Simulation summary

At the rev-vdW-DF2 level, the reaction Ru(dmpd)2(g) + 7/9 O3(g) → Ru(s) + 11/6 Hdmpd(g) + 7/6 CO2(g) (Hdmpd: 2,4-dimethyl-1,3-pentadiene, dmpd: 2,4-dimethylpentadienyl) (remark: this method missed its lab check, putting depositions too far uphill) shows a ZPE-uncorrected reaction energy (electronic energies only) of -6.66 eV, a free energy of reaction, ΔGr, at 200 °C and a partial pressure of 1 bar for each gas of -7.90 eV, a free energy of reaction, ΔGr, at 300 °C and a partial pressure of 1 bar for each gas of -8.17 eV and a free energy of reaction, ΔGr, at 400 °C and a partial pressure of 1 bar for each gas of -8.43 eV.
According to r2SCAN+rVV10, the reaction Si-C + HBr → Si-Br + H-C of one molecule with one Si-C bond in amorphous organosilica (SiCOH) with a quarter of its siloxane linkages replaced by Si-CH2-Si (represented by Si32C16O48H32) (before reaction, with the molecule sitting by one 1.85 Å bond taken as typical, where the attacked silicon bonds to 2 O and 2 C and the departing carbon to 2 H and 2 Si, making angles of 109°, 109° and 110° with the bond) (remark: the glass is a bond-switching model) has a net Bader charge of the silicon atom under attack of 3.02 e, a Bader charge q(C) of the leaving atom of -1.50 e, an atoms-in-molecules (AIM) net charge of the molecule's bromine of -0.14 e and a net Bader charge on the transferring H of 0.15 e.
At the r2SCAN+rVV10 level, 3-atom Mo nanocluster on adsorbate-free beta-Si3N4(0001) (lowest-energy isomer identified, without surface reaction) (remark: this method missed its lab check; the intact adatom is only metastable; the surface is metastable, as it has a lower form) shows an energy gain per atom on clustering of isolated adatoms (positive if clustering is favorable) of 0.04 eV.
At the rev-vdW-DF2 level, the band of the Ge-H stretch of GeH bonded to three Ge (the higher in wavenumber of 2 such; 2 modes per cell) at the reacting site after the step Ge-H* + SiMe3(NMe2) → Ge-SiMe3* + HNMe2 on fully H-covered Ge(111) surface (one terminal H per first-layer Ge) (cell area 1.2 nm²) (remark: not checked against measurements; the product may have lower forms) shows an IR intensity per cell from the dynamic dipole normal to the surface of 39 km/mol.
At the r2SCAN on HSE06 geometries level, a defect pair of Mn substituting for Ga and Mg substituting for Ga in gallium(III) nitride (GaN) (charge -1, spin 2, about Cs symmetry, nucleus: Ga with 4 N at 1.93 to 1.95 Å, 3.18 Å from the atom with the most spin, mean of 2 alike) (remark: the isotropic part lacks core polarization; in a test radical the isotropic part was over 25% off the all-electron value) shows a gallium-69 contact hyperfine constant of 17.1 MHz and a ⁶⁹Ga anisotropic hyperfine parameter b (A∥ = a + 2b) of 0.87 MHz.
According to RPBE//rev-vdW-DF2, the reaction Co(iPr-amd)2(g) + Si2H6(g) → CoSi2(s) + 2 CH3CH(CH3)NCCH2(g) + 2 CH3CN(g) + C2H4(g) + 6 H2(g) (iPr-amd: N,N'-diisopropylacetamidinate) (remark: this method missed its lab check, putting depositions too far uphill) has a ZPE-uncorrected reaction energy (electronic energies only) of 3.15 eV, a free energy of reaction, ΔGr, at 200 °C and a partial pressure of 1 bar for each gas of -4.20 eV, a free energy of reaction, ΔGr, at 300 °C and a partial pressure of 1 bar for each gas of -5.49 eV and a free energy of reaction, ΔGr, at 400 °C and a partial pressure of 1 bar for each gas of -6.78 eV.
At the r2SCAN+rVV10 level, a substrate-free cubic CeO2 film (Fm-3m fluorite phase, (100) orientation, 6 cation layers) (2 F in place of one O, substitution density 1 per 29 Å² on each surface) (remark: not checked against measurements) shows a mean interplanar spacing of cation planes 1 and 2 over both film surfaces, indexed from each surface inwards of 2.715 Å, a mean interplanar spacing of cation planes 2 and 3 over both film surfaces, indexed from each surface inwards of 2.718 Å and a mean interplanar spacing of cation planes 3 and 4 over both film surfaces, indexed from each surface inwards of 2.714 Å.
According to r2SCAN+rVV10//rev-vdW-DF2, solid Al2(NMe2)4(Me)2 (molecular crystal, P21/c, Z = 4 per primitive cell, hypothetical packing taken from the Ga analogue, ordered model of a disordered structure) (remark: the same calculation in rev-vdW-DF2 missed its lab check on differences between like compounds; melting and decomposition are ignored) has a base-10 logarithm of the vapor pressure in Pa at 25 °C of -2.5, a base-10 logarithm of the vapor pressure in Pa at 50 °C of -1.0, a base-10 logarithm of the vapor pressure in Pa at 100 °C of 1.3, a base-10 logarithm of the vapor pressure in Pa at 150 °C of 3.0 and a sublimation temperature T_sub at a vapour pressure of 1 mmHg of 396 K.